{"compound": "cubic NbRu2", "space_group": "#227", "method": "SG4", "theoretical energy gap [eV]": 0.00}
{"compound": "tetragonal Rb2AsOF5", "space_group": "#107", "system": "+1% (110) biaxial strain", "method": "DFT (PBEsol)", "volume per atom [Å³ per atom]": 17.7}
{"compound": "orthorhombic ordered W0.5Mo0.5Pt", "space_group": "#47", "method": "optPBE-vdW", "lowest Γ-point phonon frequency excluding acoustic modes (imaginary reported as negative) [cm⁻¹]": 91.71}
{"compound": "FrK2F3", "space_group": "P-3m1", "system": "-1.2% uniaxial strain along [0001]", "method": "HSE06 hybrid DFT", "volume per atom [Å³ per atom]": 22.6}
{"compound": "rhombohedral Ga5PAs3Sb", "space_group": "#160", "system": "+1.5% axial strain in the [11-20] direction", "method": "HSE06 hybrid DFT", "theoretical energy gap [eV]": 0.32}
{"compound": "monoclinic IrPtAl4", "space_group": "#12", "method": "optB88-vdW", "formation enthalpy [eV/atom]": -0.71}
{"compound": "hexagonal ordered Sn0.25Si0.75", "space_group": "#187", "system": "+1% axial strain in the [0001] direction", "method": "GFN1-xTB (tight binding)", "strain energy per atom [meV atom⁻¹]": 0.998, "uniaxial normal stress (compression negative) [GPa]": 1.170}
{"compound": "orthorhombic Rb2CuBi", "space_group": "#63", "method": "r2SCAN+SOC", "theoretical lowest direct band-gap energy E_dir [eV]": 1.040}
{"compound": "C49 TiSi2", "system": "+3% axial strain in the [001] direction", "method": "PBEsol+DMFT", "maximum dynamically screened moment of a d shell in the paramagnetic state [μ_B]": 0.040, "largest instantaneous d-shell magnetic moment [μ_B]": 1.634, "mass enhancement m*/m": 1.098}
{"compound": "BiCu2Sn4", "space_group": "R-3m", "method": "HSE06 hybrid DFT", "lowest Γ-point phonon frequency excluding acoustic modes (imaginary reported as negative) [cm⁻¹]": 40.96}
{"compound": "orthorhombic ordered Sn0.5Si0.5O2", "space_group": "#65", "system": "external pressure of 10 GPa", "method": "DD-r2SCANH", "theoretical energy gap [eV]": 5.95}
{"compound": "tetragonal Cs5AgI4", "space_group": "#139", "method": "GW (G₀W₀@r2SCAN)", "theoretical energy gap [eV]": 3.77}